First-principles data

| compound | case | theory | E_act vs. separately adsorbed reactants [eV] |
|---|---|---|---|
| reaction Ir(Me-amd)* + O* → Ir(CH3NC(CH3)NCH2)* + OH* on Ir(111) | Me-amd: N,N'-dimethylacetamidinate | RPBE//rev-vdW-DF2 | 1.48 |